Computed values

Compound & System & Method & Remark & ⟨τ$_{ph}$-def⁻¹⟩ at 2 THz [ns⁻¹] & ⟨τ$_{ph}$-def⁻¹⟩ at 3 THz [ns⁻¹] & ⟨τ$_{ph}$-def⁻¹⟩ at 4 THz [ns⁻¹] & ⟨τ$_{ph}$-def⁻¹⟩ at 6 THz [ns⁻¹] & ⟨τ$_{ph}$-def⁻¹⟩ at 8 THz [ns⁻¹] & ⟨τ$_{ph}$-def⁻¹⟩ at 12 THz [ns⁻¹] \\
\hline
3C-SiC & substitutional zirconium impurity at the carbon site (Zr$_{C}$), neutral, Zr relaxed off the site, like an interstitial beside a vacancy, 1e20 defects/cm³ & PBEsol (partly with r2SCAN force constants) + T-matrix and Boltzmann transport & the same calculation in r2SCAN missed its lab check; from a small supercell, whose images affect the defect strongly & 6.5 & 520 & 100 & 120 & 210 & 190 \\